Computed values

GaN(10-10) slab with a single H adsorbed on every top-layer N and a single NH2 on every top-layer Ga, band of the umbrella of CH3 bonded to Si (3 modes per cell) at the reacting site after the step N-H* + SiMe3(NMe2) → N-SiMe3* + HNMe2, 1.0 nm² cell
functional: r2SCAN+rVV10
remark: not checked against measurements; the product may have lower forms
IIR per cell (E ⊥ surface): 18 km/mol

hydroxylated alpha-Al2O3 (0001) carrying 15.3 × 10¹⁴ bridging OH/cm², band of the symmetric Hf-O stretch of OH bonded to Hf (mixed with the bend of OH bonded to Hf; antisymmetric Al-O stretch of OH bonded to two Al; one mode per cell) at the reacting site after the step O-H* + O-Hf(OH)3* → (O)2Hf(OH)2* + H2O (earlier: HfCl4 binds at O-H and loses Cl as HCl, then H2O replaces the grafted group's Cl with OH, releasing HCl (three times)), 1.4 nm² cell
functional: r2SCAN+rVV10
remark: not checked against measurements; the product may have lower forms; less sure, as it couples to atoms that were held
IIR per cell (E ⊥ surface): 100 km/mol

α-cristobalite SiO2(101) with 4.9 single silanols per nm², band of the rock of CH3 bonded to Si (mixed with the antisymmetric Si-C stretch of CH3 bonded to Si; motion of the slab's own bonds; the 3rd highest in wavenumber of 3 such; 2 modes per cell) at the reacting site before the step O-SiMe3* + SiH2Cl2 → O-SiH2Cl* + SiMe3Cl (earlier: SiMe3(NMe2) binds at O-H and loses NMe2 as HNMe2), 1.6 nm² cell
functional: rev-vdW-DF2
remark: not checked against measurements; less sure, as it couples to atoms that were held
IIR per cell (E ⊥ surface): 0.2 km/mol

uncovered (110) face of molybdenum, band of the O-H stretch of OH bonded to three Mo (one mode per cell) at the reacting site before the step OH* → O* + H* (earlier: OH is adsorbed alone), 1.1 nm² cell
functional: r2SCAN+rVV10
remark: not checked against measurements
IIR per cell (E ⊥ surface): 46 km/mol